Computed values

DD-r²SCAN run on diamond cubic elemental silicon (space group Fd-3m, no. 227), Fe in an interstitial position paired with Al on a lattice site, in its lowest form at each charge finished: Ω_rel at q = 0 = 8.4 Å^3, slope of the defect formation energy versus biaxial strain in the (001) plane (tensile positive) for charge state 0 = -66 meV/%, lowest slope of formation energy vs. tensile strain among defect orientations, uniaxial stress along [110], charge 0 = -43 meV/%, dE_f/dε for uniaxial stress ∥ [110] (ε > 0 in tension, q = 0, max. over orientations) = -19 meV/%
DD-r²SCAN run on ordered Hf0.5Zr0.5O2 (space group Pc, no. 7), W replacing Hf, an ordered alloy, in its lowest form at each charge (remark: not checked against measurements) finished: trace of the relaxation volume tensor for q = +1, EF at the VBM = -4.5 Å^3, relaxation volume in charge state +1 with the Fermi level at the conduction band minimum = -2.3 Å^3
DFT (r2SCAN) run on 3C-carborundum (space group F-43m, no. 216), Fe replacing Si, in its lowest form at each charge (remark: not checked against measurements) finished: trace of the relaxation volume tensor for q = -1, EF at the VBM = 4.2 Å^3, relaxation volume in charge state -1 with the Fermi level at the conduction band minimum = 4.7 Å^3, strain derivative of the defect formation energy, dE_f/dε, for biaxial tension in the (001) plane, q = -1, EF at the VBM = -81 meV/%, ∂E_form/∂ε for [110] uniaxial loading with free lateral relaxation, tensile strain positive, charge -1, Fermi energy at the VBM = -43 meV/%
HSEsol run on monoclinic zirconium(IV) oxide, F replacing O, in its lowest form at each charge (remark: not checked against measurements) finished: Ω_rel at q = 0 = 2.6 Å^3
DFT (r2SCAN) run on fcc metallic silver, Cu–vacancy pair, in the lowest form on its migration path (remark: a rival form or path lies close; the same calculation in PBEsol missed its lab check) finished: relaxation volume = -11.2 Å^3
DFT (r2SCAN) run on wurtzite aluminium nitride (space group P6_3mc, no. 186), Ti replacing Al paired with C replacing N, in its lowest form at each charge (remark: not checked against measurements) finished: trace of the relaxation volume tensor for q = -1, EF at the VBM = 8.6 Å^3, relaxation volume in charge state -1 with the Fermi level at the conduction band minimum = 1.9 Å^3, strain derivative of the defect formation energy, dE_f/dε, for biaxial tension in the (001) plane, q = -1, EF at the VBM = -311 meV/%, minimum ∂E_form/∂ε over orientations, uniaxial tension along [100] with lateral relaxation, charge state -1, Fermi level at Ev = -128 meV/%, max. dE_f/dε over orientations (uniaxial stress ∥ [100], tensile ε > 0, q = -1, EF = E_VBM) = -103 meV/%
hybrid DFT (HSE06) run on monoclinic HfO2 (space group P21/c), interstitial N, in its lowest form at each charge (remark: not checked against measurements) finished: trace of the relaxation volume tensor for q = +1, EF at the VBM = 2.4 Å^3, relaxation volume in charge state +1 with the Fermi level at the conduction band minimum = 2.5 Å^3, strain derivative of the defect formation energy, dE_f/dε, for biaxial tension in the (001) plane, q = +1, EF at the VBM = -88 meV/%, ∂E_form/∂ε for [100] uniaxial loading with free lateral relaxation, tensile strain positive, charge +1, Fermi energy at the VBM = 6 meV/%
hybrid DFT (HSE06) run on wurtzite GaN (space group P63mc), Re on Ga's site, in its lowest form at each charge (remark: not checked against measurements) finished: Ω_rel at q = 0 = 4.2 Å^3, slope of the defect formation energy versus biaxial strain in the (001) plane (tensile positive) for charge state 0 = -120 meV/%, strain derivative of the defect formation energy under uniaxial tension along [100], charge state 0 = -41 meV/%
DFT (r2SCAN) run on beta-trisilicon tetranitride (space group P6_3/m, no. 176), O in an interstitial position paired with C replacing N, in its lowest form at each charge (remark: not checked against measurements) finished: trace of the relaxation volume tensor for q = +1, EF at the VBM = 12.9 Å^3, relaxation volume in charge state +1 with the Fermi level at the conduction band minimum = 15.2 Å^3, strain derivative of the defect formation energy, dE_f/dε, for biaxial tension in the (001) plane, q = +1, EF at the VBM = -494 meV/%, minimum ∂E_form/∂ε over orientations, uniaxial tension along [100] with lateral relaxation, charge state +1, Fermi level at Ev = -183 meV/%, max. dE_f/dε over orientations (uniaxial stress ∥ [100], tensile ε > 0, q = +1, EF = E_VBM) = -103 meV/%
DFT (r2SCAN) run on molybdenum (space group Im-3m, no. 229), P in an interstitial position finished: point-defect relaxation volume from a 216-site supercell calculation = 20.1 Å^3, separation between the defect atom and its nearest Mo neighbour = 2.16 Å, Bader charge of the P defect atom = -1.07 e
hybrid DFT (HSE06) run on cubic diindium trioxide, F replacing O paired with C replacing O, in its lowest form at each charge (remark: not checked against measurements) finished: trace of the relaxation volume tensor for q = -1, EF at the VBM = 10.9 Å^3, relaxation volume in charge state -1 with the Fermi level at the conduction band minimum = 5.0 Å^3, lowest (most negative or least positive) strain derivative of the formation energy among defect orientations, (001) biaxial tension, charge state -1, Fermi level at the valence band maximum = -130 meV/%, max. slope of formation energy vs. (001) biaxial tensile strain across orientational variants of the defect, q = -1, EF = VBM = -107 meV/%, minimum ∂E_form/∂ε over orientations, uniaxial tension along [110] with lateral relaxation, charge state -1, Fermi level at Ev = -54 meV/%, max. dE_f/dε over orientations (uniaxial stress ∥ [110], tensile ε > 0, q = -1, EF = E_VBM) = -22 meV/%
DD-r²SCAN run on indium gallium zinc oxide (space group P2/m, no. 10), Zn on the Ga site paired with Sn replacing In, with its cations ordered, in its lowest form at each charge (remark: not checked against measurements) finished: Ω_rel at q = 0 = 1.2 Å^3, slope of the defect formation energy versus biaxial strain in the (001) plane (tensile positive) for charge state 0 = 21 meV/%, strain derivative of the defect formation energy under uniaxial tension along [100], charge state 0 = 16 meV/%
DFT (r2SCAN) run on wolfram (space group Im-3m, no. 229), Co on a lattice site finished: point-defect relaxation volume from a 216-site supercell calculation = -3.5 Å^3, separation between the defect atom and its nearest W neighbour = 2.74 Å, Bader charge of the Co defect atom = -0.10 e, m_loc(Co defect), sign relative to the total moment of the cell = 1.88 μB
DFT (r2SCAN) run on β-gallium sesquioxide, Cl in an interstitial position, in the lowest form on its migration path (remark: a rival form or path lies close; not checked against measurements) finished: trace of the relaxation volume tensor for q = +1, EF at the VBM = 19.4 Å^3, relaxation volume in charge state +1 with the Fermi level at the conduction band minimum = 26.6 Å^3
hybrid DFT (HSE06) run on α-Al2O3 (space group R-3c), Cl on O's site next to a vacancy of O, in the lowest form on its migration path (remark: a rival form or path lies close; the pair may not be bound; not checked against measurements) finished: trace of the relaxation volume tensor for q = +3, EF at the VBM = 17.7 Å^3, relaxation volume in charge state +3 with the Fermi level at the conduction band minimum = 42.3 Å^3
DFT (r2SCAN) run on diamond (carbon), B on a lattice site paired with B on a lattice site, in its lowest form at each charge finished: Ω_rel at q = 0 = 4.2 Å^3, slope of the defect formation energy versus biaxial strain in the (001) plane (tensile positive) for charge state 0 = -213 meV/%, lowest slope of formation energy vs. tensile strain among defect orientations, uniaxial stress along [110], charge 0 = -131 meV/%, dE_f/dε for uniaxial stress ∥ [110] (ε > 0 in tension, q = 0, max. over orientations) = -79 meV/%
DD-r²SCAN run on rutile GeO2 (space group P42/mnm), F on O's site next to a vacancy of O, in its lowest form at each charge (remark: the pair may not be bound; not checked against measurements) finished: trace of the relaxation volume tensor for q = +3, EF at the VBM = 5.5 Å^3, relaxation volume in charge state +3 with the Fermi level at the conduction band minimum = 30.5 Å^3, strain derivative of the defect formation energy, dE_f/dε, for biaxial tension in the (001) plane, q = +3, EF at the VBM = -106 meV/%, minimum ∂E_form/∂ε over orientations, uniaxial tension along [100] with lateral relaxation, charge state +3, Fermi level at Ev = -32 meV/%, max. dE_f/dε over orientations (uniaxial stress ∥ [100], tensile ε > 0, q = +3, EF = E_VBM) = -24 meV/%
DD-r²SCAN run on α-quartz silicon(IV) oxide (space group P3_221, no. 154), F replacing O, in its lowest form at each charge (remark: not checked against measurements) finished: trace of the relaxation volume tensor for q = -1, EF at the VBM = -0.3 Å^3, relaxation volume in charge state -1 with the Fermi level at the conduction band minimum = -20.9 Å^3, strain derivative of the defect formation energy, dE_f/dε, for biaxial tension in the (001) plane, q = -1, EF at the VBM = -12 meV/%, minimum ∂E_form/∂ε over orientations, uniaxial tension along [100] with lateral relaxation, charge state -1, Fermi level at Ev = -18 meV/%, max. dE_f/dε over orientations (uniaxial stress ∥ [100], tensile ε > 0, q = -1, EF = E_VBM) = 8 meV/%